Simulation summary

Compound & Symmetry & Method & ρ [g cm⁻³] & E$_{hull}$ (compound itself excluded from the hull) [meV/atom] \\
\hline
orthorhombic Ba1 Ca1 Dy2 S1 Se4 & Cmc2$_1$, orthorhombic & PBE & 5.55 & 24 \\